Computed values

the gas-phase dissociation SiH3(OtBu)⁺ → SiH2(OtBu)⁺ + H was studied in ωB97M-V//ωB97X-D3(BJ) (remark: not checked against measurements), where its D(0 K) equals 0.99 eV. O loss from SbO2⁺ to give SbO⁺ in the gas phase was studied in ωB97M-V//ωB97X-D3(BJ) (remark: not checked against measurements; a ground state's spin is unsure), where its D(0 K) equals 1.11 eV. the gas-phase dissociation InMe(PH3)⁺ → In(PH3)⁺ + CH3 was studied in ωB97M-V//ωB97X-D3(BJ) (remark: not checked against measurements), where its D(0 K) equals 0.64 eV. Within ωB97M-V//ωB97X-D3(BJ), the gas-phase dissociation RuO2(OH)2⁺ → RuO2(OH) + OH⁺ (remark: not checked against measurements) is found to have a D(0 K) of 5.41 eV. Within ωB97M-V//ωB97X-D3(BJ), the gas-phase dissociation HfCl4(NHMe2)⁻ → HfCl3(NHMe2) + Cl⁻ (remark: not checked against measurements) is found to have a D(0 K) of 2.31 eV. Within ωB97M-V//ωB97X-D3(BJ), the gas-phase dissociation Al(tBu)Cl2⁻ → AlCl2 + tBu⁻ (remark: not checked against measurements) is found to have a D(0 K) of 4.08 eV. Within ωB97M-V//ωB97X-D3(BJ), the gas-phase dissociation Rh(acac)2⁺ → Rh(acac) + acac⁺ (rearranged) (acac: acetylacetonato) (remark: not checked against measurements; a ground state's spin is unsure; spin-contaminated) is found to have a D(0 K) of 4.70 eV. Within ωB97M-V//ωB97X-D3(BJ), the gas-phase dissociation AlCl2(Me-amd)⁺ → AlCl2 + Me-amd⁺ (rearranged) (Me-amd: N,N'-dimethylacetamidinato) (remark: not checked against measurements) is found to have a D(0 K) of 5.23 eV.